With PET-MAD-S 1.6 (machine-learned potential), we obtain for Y4Pt4GaSn5 (P1) a formation energy of -0.9 eV atom⁻¹.
Calculations on the (101) surface of Ti2IrGe2 (P4/mnc) (9.6 Å film) with r2SCAN+SOC yield a density of states N(E) averaged over approximately E_F ± 0.2 eV of 0.578 states/eV per atom.
Calculations on the (110) face of CuHfSc (I4mm, #107) (11.1 Å film) with r2SCAN yield a mean nearest-neighbour distance of 2.691 Å, a film thickness t from the outermost nuclear positions of 8.976 Å and a minimum nearest-neighbour distance of 2.584 Å.
With r2SCAN+SOC, we obtain for a neutral native Hf interstitial (Hf_i) in C3Hf2Nb2 (P-1, #2) (35-atom cell, from the pure elements) (remark: doubtful: it includes the strain energy of another functional's geometry) a formation energy E_f of 6.7 eV.